First-principles data

the gas-phase protolysis CuCl + H2O2 → Cu(OOH) + HCl
functional: CCSD(T)//ωB97X-D3(BJ)
remark: the same calculation in ωB97M-V missed its lab check on transition metals' reaction enthalpies
H(products) − H(reactants) at 298 K: 112.6 kJ/mol